DFT results

crystal; space group; system; expt.; method; calculated E_gap [eV]
YSc2Pd3; P4/mmm, No. 123; -; -; BEEF-vdW; 0.00
LiBaBiICl5; P1, No. 1; -; -; DFT (LDA); 3.20
zinc metatitanate(010) surface; Cmc21, No. 36; 20.5 Å film; bulk ZnTiO3 (R-3): band gap 3.1 eV; PBEsol+U; 3.11
Lu2TaNbO8; C2, No. 5; -; -; DFT-HSE06; 5.34
Ca2Ge3O8(110) surface; C2/m, No. 12; 10.3 Å film; -; DFT-HSE06; 4.83
TaMoS2Te2; Pm, No. 6; sheet, 2 layers; -; r²SCAN+rVV10; 0.00
Pb3SeTe2(010) surface; Pmmn, No. 59; 9.5 Å film; -; DFT-HSE06; 1.23
NbRu3; P63/mmc, No. 194; -; NbRu3 (phase not stated): band gap 0 eV (a metal, no gap); DFT-HSE06; 0.00
Ti3W2Zn; -; (110) film, about 9 Å thick, with Hf for the outermost Ti; -; HSEsol; 0.00
HfZr3Pd2; P4mm; -; -; HISS; 0.00
In2V2O7; C2/m; -; -; PBEsol+DMFT; 0.00
NiGeO3(0001) surface; R-3, No. 148; 13.6 Å film; -; DFT-HSE06; 4.31